First-principles data

According to HSE06, Sb substituting for Te (site 4 of 5) in CdHg3ZnTe5 (space group R3m) (1 in 20) has a substitution energy E_sub of 1.80 eV.
At the MS-PBEl level, a gold substitutional on platinum (Au_Pt) (site 1 of 4) in GePt9Ti2 (space group P4/mmm, tetragonal) (site fraction 1/18) (remark: doubtful: it includes the strain energy of another functional's geometry) shows a substitution energy E_sub of 0.87 eV.
According to PBEsol, a gold substitutional on tin (Au_Sn) in fluorite-type PtSn2 (site fraction 1/16) (remark: doubtful) has a substitution energy E_sub of 0.47 eV.
At the r²SCAN+D3(BJ)-ATM level, Ti substituting for Ta (next to 7 Mo and 7 Ta) in Ta3Mo2 (space group R-3m) (1 in 21) shows a substitution energy E_sub of 0.19 eV.
According to HSE06, Pb substituting for Al in Ni3ZnAl2 (space group P4/mmm) (1 in 8) has a substitution energy E_sub of 2.80 eV.
At the PBEsol level, a copper substitutional on zinc (Cu_Zn) in CdMgTe4Zn2 (space group Amm2, orthorhombic) (site fraction 1/8) shows a substitution energy E_sub of 1.25 eV.
According to r2SCAN, a carbon substitutional on lead (C_Pb) in alpha-O2Pb (site fraction 1/8) has a substitution energy E_sub of 3.22 eV.
According to vdW-DF, As substituting for Bi (site 2 of 3) in BaSrMg2Bi4 (space group I4mm) (1 in 20) (remark: doubtful: it includes the strain energy of another functional's geometry) has a substitution energy E_sub of -0.60 eV.
At the r²SCAN+rVV10 level, a sulfur substitutional on bromine (S_Br) (next to 2 Mg and 1 Ni) in Br6Mg2Ni (space group C2/m, monoclinic) (site fraction 1/18) shows a substitution energy E_sub of 2.17 eV.
According to PBEsol, an indium substitutional on palladium (In_Pd) in CuPt-type AgPd (site fraction 1/16) (remark: doubtful) has a substitution energy E_sub of -1.10 eV.
At the HSE06 level, Ga substituting for Zn in ZnInSn (space group F-43m) (1 in 8) shows a substitution energy E_sub of 0.11 eV.
According to AM05, Re substituting for Cd in wurtzite CdS (space group P63mc) (1 in 18) (remark: doubtful: it includes the strain energy of another functional's geometry) has a substitution energy E_sub of 4.31 eV.
According to LDA, an iodine substitutional on selenium (I_Se) in Ag3NO3Se (space group R3c, rhombohedral) (site fraction 1/4) (remark: doubtful: it includes the strain energy of another functional's geometry) has a substitution energy E_sub of 2.66 eV.
At the MACE-MPA-0 (machine-learned potential) level, a lanthanum substitutional on barium (La_Ba) (7-fold site) in Ba2Bi2Sn (space group Cc, monoclinic) (site fraction 1/12) shows a substitution energy E_sub of 0.17 eV.
According to PBEsol, Bi incorporated on the Al sublattice in fluorite-type platinum dialuminide (space group #225) (site fraction 1/16) has a substitution energy E_sub of 1.79 eV.
At the r2SCAN level, a lithium substitutional on silver (Li_Ag) (next to 10 Ag and 2 Al) in Ag2Al (space group P2/m, monoclinic) (site fraction 1/16) shows a substitution energy E_sub of -0.61 eV.